formula; space group; case; theory; result
rhombohedral Ba4ZnIr3O12; R-3m; -; r²SCAN; paramagnetic Curie temperature θ_p -116 K
tetragonal Mn3NiRh12; P4/mmm; -; r2SCAN + spin-orbit coupling; "magnetocrystalline anisotropy energy per unit volume -1.00 MJ/m³; magnetocrystalline anisotropy energy -0.34 meV per magnetic atom"
monoclinic Pu2Cl3F2; C2/m; -; r2SCAN+U; distance to the convex hull 42 meV atom⁻¹
monoclinic GeNb2O6; Cc; Ti replacing Nb (TiNb), site 4a at 0.16 0.25 0.38, in the growth that favours it most; r2SCAN with HSE06 band edges; midgap formation energy 0.73 eV
Ag2SiO3 (001)/K2PtCl4 (001); -; -; r2SCAN+rVV10; "work per unit area to separate the interface into two free surfaces 0.66 J/m2; interface dipole Δ 2.59 eV"
rhombohedral Sr2Mn2Ni15; R-3m; -; r2SCAN + spin-orbit coupling; "magnetocrystalline anisotropy energy per unit volume 1.73 MJ/m³; magnetocrystalline anisotropy energy 0.16 meV per magnetic atom; anisotropy field 5.7 T; dimensionless magnetic hardness (κ) 1.94; BH_max limit 115 kJ/m³"
rhombohedral NiMnTeS; R3m; -; r2SCAN + spin-orbit coupling; "magnetocrystalline anisotropy energy per unit volume -0.11 MJ/m³; magnetocrystalline anisotropy energy -0.057 meV per magnetic atom"
orthorhombic MgMn4P2; Cmmm; -; r2SCAN + spin-orbit coupling; "magnetocrystalline anisotropy energy per unit volume 0.015 MJ/m³; magnetocrystalline anisotropy energy 0.0024 meV per magnetic atom"